Within r2SCAN meta-GGA, Li migration along the Σ5 (310)[001] symmetric tilt grain boundary in fcc Rh (remark: this method missed its lab check; may depend on the cell's width) is found to have a diffusion barrier of the Li interstitial or interstitialcy along [001] of 1.57 eV and a diffusion barrier of the Li interstitial or interstitialcy along [1$\bar{3}$0] of 1.16 eV.